Compound & Symmetry & Method & Result \\
\hline
TlAgMnCl$_{5}$ & P-1, No. 2 & r2SCAN+U+rVV10 & formation energy relative to the convex hull 49 meV per atom; crystallographic density D$_{x}$ 4.61 g/cm3; heat of formation with spin-orbit effects included -1.067 eV atom⁻¹ \\
Fe6GaGe & P-6m2 & r²SCAN & mean Fe Bader volume 11.5 Å^3; mean Ga Bader volume 13.4 Å^3; mean Ge Bader volume 15.2 Å^3 \\
Ba$_{6}$Te$_{3}$Se$_{2}$S & C2/m, No. 12 & r2SCAN+rVV10 & bulk modulus B$_{0}$ 37 GPa \\
Mg$_{7}$IrPt$_{2}$ & P3m1, No. 156 & r²SCAN & volume 18.9 Å³/atom \\
Cs$_{3}$PbGe$_{2}$Br$_{9}$ & P-3m1, No. 164 & r2SCAN + spin-orbit coupling & magnitude of the valence-band spin splitting 0.00 meV; VB spin-splitting coefficient α 0.00 eV Å; conduction-band split-off energy 0.76 eV; energy separation of the spin-split conduction bands 0.00 meV; coefficient α of the linear-in-k spin splitting in the conduction band 0.00 eV Å \\
CaRh$_{2}$GaSn & P4/nmm, No. 129 & r²SCAN & Rh–Ga nearest-neighbor distance 2.46 angstrom; Rh–Sn nearest-neighbor distance 2.59 angstrom; Ca–Sn nearest-neighbor distance 3.33 angstrom \\
C10H9CuN2O8 & P-1 & r2SCAN+rVV10 & C 2p orbital occupancy per atom 2.2; band center ε_2p − E$_{VBM}$ of occupied C states -6.82 eV; O 2p orbital occupancy per atom 4.6; band center ε_2p − E$_{VBM}$ of occupied O states -5.66 eV \\
SrGaOsO5 & C2/c & r²SCAN & EFG V$_{zz}$ (Sr) 10.1 ×10²¹ V/m²; (V$_{xx}$ − V$_{yy}$)/V$_{zz}$ at the Sr site 0.37; abs(C$_{Q}$) for Sr 74.3 MHz; highest Sr NQR frequency 12.2 MHz; EFG V$_{zz}$ (Ga) 2.45 ×10²¹ V/m²; (V$_{xx}$ − V$_{yy}$)/V$_{zz}$ at the Ga site 0.03 \\
AuGeP & R3m, No. 160 & r2SCAN shifted to the HSE06 gap & refractive index in the long-wavelength limit 3.31; ε$_{∞}$ 10.9; n at 589 nm 3.98; optical anisotropy Δn in the long-wavelength limit 0.260; double refraction for 589 nm light 0.089; direct absorption onset at α = 1 μm⁻¹ 1.90 eV \\
C$_{18}$H$_{16}$Cl$_{2}$N$_{2}$O$_{2}$ & P-1, No. 2 & r2SCAN+rVV10 shifted to the HSE06 gap & direct absorption onset at α = 1 μm⁻¹ 4.97 eV; calculated energy difference ΔE (absorption onset minus band gap) 0.11 eV; direct absorption onset at α = 10 μm⁻¹ 5.03 eV; absorption coefficient at 589 nm from direct transitions 0.00 per μm; ideal PCE at 0.5 μm absorber thickness (direct transitions only) 0.0 % \\
Nb$_{5}$Mo$_{4}$Pt & P4/mmm, No. 123 & r²SCAN & volume 16.7 Å³/atom \\
Tm$_{3}$Co$_{2}$Ge$_{4}$ & C2/m, No. 12 & r²SCAN & Co–Ge nearest-neighbor distance 2.33 angstrom; Tm–Co nearest-neighbor distance 2.83 angstrom; Tm–Ge nearest-neighbor distance 2.92 angstrom \\